First-principles data

La5Zn3 [P4/mmm, No. 123], Al_{Zn} (site 1 of 2), 1 in 12 | r²SCAN+SOC (remark: doubtful: it includes the strain energy of another functional's geometry) | energy of substitution -0.07 eV
NiCuAl3 [R3m, No. 160], (11-20) slab, 6.9 Å film | HSE06 | work function Φ 4.26 eV
Mg2Cd3S3Te2 [Cm, No. 8], Bi_{S} (site 2 of 3), 1 in 9 | r²SCAN | energy of substitution 2.85 eV
Hf2ZrTiSe8 [C2/m, No. 12] | HSE06+D3 | calculated smallest valence-to-conduction band gap at the same k-point 0.722 eV
Y3NbRu4 [P4/mmm, No. 123], V_{Y} (q = 0) (14-fold site), 32-atom cell, from the pure elements | SevenNet-l3i5 (machine-learned potential) | E_f 3.17 eV
TiNbWN3 [P3m1, No. 156], V_{N} (q = 0) (next to 3 Nb and 3 Ti), 24-atom cell, from the pure elements | PET-OMat-S (machine-learned potential) | E_f 3.66 eV
Pt4Zn3Ga [I4/mmm, No. 139], (100) slab, 6.0 Å film | PBEsol | surface energy 1.75 J/m^2
Ca2BiF [P21/c, No. 14], (001) slab, 13.8 Å film | HSE06 | EA 2.13 eV